When the gas-phase dissociation SiH2(OEt)⁺ → SiH(OEt) + H⁺ is calculated with ωB97M-V//ωB97X-D3(BJ) (remark: not checked against measurements), the dissociation energy D_0 is 8.85 eV. When the gas-phase dissociation SiF(OMe)⁻ → Si(OMe) + F⁻ is calculated with ωB97M-V//ωB97X-D3(BJ) (remark: not checked against measurements; the ion is at best metastable), the dissociation energy D_0 is 3.13 eV. When the gas-phase dissociation WF5(OtBu)⁻ → WF5 + OtBu⁻ is calculated with ωB97M-V//ωB97X-D3(BJ) (remark: not checked against measurements), the dissociation energy D_0 is 4.65 eV. We ran ωB97M-V//ωB97X-D3(BJ) on removal of one neutral iodine atom from NI2⁺ in vacuum to leave NI⁺ (remark: not checked against measurements; a ground state's spin is unsure; spin-contaminated) and found that its dissociation energy D_0 is 2.07 eV. We ran ωB97M-V//ωB97X-D3(BJ) on WBr2⁻ formation by gas-phase elimination of atomic O from WOBr2⁻ (remark: not checked against measurements; a ground state's spin is unsure) and found that its dissociation energy D_0 is 7.64 eV. We ran ωB97M-V//ωB97X-D3(BJ) on loss of Cl⁻ from gaseous Si2HCl5⁻ to give SiHCl2SiCl2 (parent molecule: pentachlorodisilane) (remark: not checked against measurements) and found that its dissociation energy D_0 is 2.10 eV. When the gas-phase dissociation MeCHO⁺ → CH3CO + H⁺ (parent molecule: acetaldehyde) is calculated with ωB97M-V//ωB97X-D3(BJ) (remark: not checked against measurements), the dissociation energy D_0 is 7.14 eV. We ran ωB97M-V//ωB97X-D3(BJ) on the gas-phase dissociation IrMe(CO)2⁺ → IrMe(CO)⁺ + CO (remark: not checked against measurements) and found that its dissociation energy D_0 is 1.86 eV. When the gas-phase dissociation AcOMe⁺ → CH3C(O)OCH2 + H⁺ (parent molecule: methyl acetate) is calculated with ωB97M-V//ωB97X-D3(BJ) (remark: not checked against measurements; a structure keeps a stray imaginary mode), the dissociation energy D_0 is 7.56 eV. We ran ωB97M-V//ωB97X-D3(BJ) on the gas-phase dissociation BMe(NMe2)⁺ → B(NMe2)⁺ + CH3 (remark: not checked against measurements) and found that its dissociation energy D_0 is 5.72 eV. When the gas-phase dissociation InH(OMe)2⁻ → In(OMe)2⁻ + H is calculated with ωB97M-V//ωB97X-D3(BJ) (remark: not checked against measurements), the dissociation energy D_0 is 1.34 eV. We ran ωB97M-V//ωB97X-D3(BJ) on the gas-phase dissociation InCl3(PH3)⁺ (in loosely held pieces) → InCl3 + PH3⁺ (remark: not checked against measurements; DFT may falsely share the charge between the ion's pieces) and found that its dissociation energy D_0 is 0.85 eV. When the gas-phase dissociation Cu(OtBu)⁺ → Cu⁺ + OtBu is calculated with ωB97M-V//ωB97X-D3(BJ) (remark: not checked against measurements), the dissociation energy D_0 is 2.31 eV. When the gas-phase dissociation MoCl3(OEt)⁻ → MoCl3 + OEt⁻ is calculated with ωB97M-V//ωB97X-D3(BJ) (remark: not checked against measurements), the dissociation energy D_0 is 4.14 eV. We ran ωB97M-V//ωB97X-D3(BJ) on the gas-phase release of a singly charged chlorine cation from CoCl(OH)⁺ to form Co(OH) (remark: not checked against measurements; spin-contaminated) and found that its dissociation energy D_0 is 7.26 eV. When removal of one neutral sulfur atom from WSF3⁺ in vacuum to leave WF3⁺ is calculated with ωB97M-V//ωB97X-D3(BJ) (remark: not checked against measurements; a ground state's spin is unsure; spin-contaminated), the dissociation energy D_0 is 5.10 eV. We ran ωB97M-V//ωB97X-D3(BJ) on the gas-phase dissociation Ta(NtBu)(OH)3⁻ → Ta(NtBu)(OH)2⁻ + OH (remark: not checked against measurements; the ion is at best metastable) and found that its dissociation energy D_0 is 4.20 eV. We ran ωB97M-V//ωB97X-D3(BJ) on the gas-phase release of a singly charged hydrogen cation from CH2ClCH2Cl⁺ to form CH2ClCHCl (parent molecule: 1,2-dichloroethane) (remark: not checked against measurements) and found that its dissociation energy D_0 is 7.02 eV. We ran ωB97M-V//ωB97X-D3(BJ) on the gas-phase dissociation Sn(OAc)⁺ → Sn⁺ + OAc (remark: not checked against measurements) and found that its dissociation energy D_0 is 4.59 eV. We ran ωB97M-V//ωB97X-D3(BJ) on the gas-phase dissociation Ta(NEt2)2⁺ (rearranged) → Ta(NEt2)⁺ (rearranged) + NEt2 (remark: not checked against measurements; a ground state's spin is unsure; spin-contaminated) and found that its dissociation energy D_0 is 4.87 eV. When the gas-phase dissociation InMe2(Me-amd)⁻ (rearranged) → InMe2 + Me-amd⁻ (Me-amd: N,N'-dimethylacetamidinato) is calculated with ωB97M-V//ωB97X-D3(BJ) (remark: not checked against measurements; the ion is at best metastable), the dissociation energy D_0 is 1.59 eV. When the gas-phase release of a singly charged chlorine cation from MoCl(CO)5⁺ to form Mo(CO)5 is calculated with ωB97M-V//ωB97X-D3(BJ) (remark: not checked against measurements; far from the other functionals), the dissociation energy D_0 is 8.15 eV. We ran ωB97M-V//ωB97X-D3(BJ) on Ir(O)H2⁻ formation by gas-phase elimination of atomic O from IrO2H2⁻ (remark: not checked against measurements; a ground state's spin is unsure) and found that its dissociation energy D_0 is 4.30 eV. We ran ωB97M-V//ωB97X-D3(BJ) on the gas-phase dissociation Sn(allyl)Cl3⁺ (rearranged) → Sn(allyl)Cl2⁺ (rearranged) + Cl (remark: not checked against measurements) and found that its dissociation energy D_0 is 1.74 eV. We ran ωB97M-V//ωB97X-D3(BJ) on the gas-phase dissociation CoF(CO)⁻ → Co(CO) + F⁻ (remark: not checked against measurements; spin-contaminated) and found that its dissociation energy D_0 is 3.62 eV. We ran ωB97M-V//ωB97X-D3(BJ) on removal of one neutral oxygen atom from TeOF3⁺ in vacuum to leave TeF3⁺ (remark: not checked against measurements; a ground state's spin is unsure) and found that its dissociation energy D_0 is 0.43 eV. We ran ωB97M-V//ωB97X-D3(BJ) on the gas-phase release of a singly charged fluorine cation from ZrF3(NH2)⁺ to form ZrF2(NH2) (remark: not checked against measurements) and found that its dissociation energy D_0 is 14.30 eV. When the gas-phase dissociation Ti(NMe2)(OH)3⁺ → Ti(NMe2)(OH)2⁺ + OH is calculated with ωB97M-V//ωB97X-D3(BJ) (remark: not checked against measurements), the dissociation energy D_0 is 3.60 eV. We ran ωB97M-V//ωB97X-D3(BJ) on the gas-phase dissociation Ir(hfac)⁻ → Ir⁻ + hfac (hfac: hexafluoroacetylacetonato) (remark: not checked against measurements; spin-contaminated) and found that its dissociation energy D_0 is 3.71 eV. We ran ωB97M-V//ωB97X-D3(BJ) on the gas-phase dissociation Mo(NtBu)2F2⁻ → Mo(NtBu)F2 + NtBu⁻ (remark: not checked against measurements; the double hybrid and the other functionals disagree) and found that its dissociation energy D_0 is 5.36 eV. When the gas-phase dissociation InF(NH2)⁻ → InF + NH2⁻ is calculated with ωB97M-V//ωB97X-D3(BJ) (remark: not checked against measurements), the dissociation energy D_0 is 2.55 eV. We ran ωB97M-V//ωB97X-D3(BJ) on the gas-phase dissociation MoCp(OH)2⁻ → MoCp(OH) + OH⁻ (remark: not checked against measurements) and found that its dissociation energy D_0 is 2.84 eV.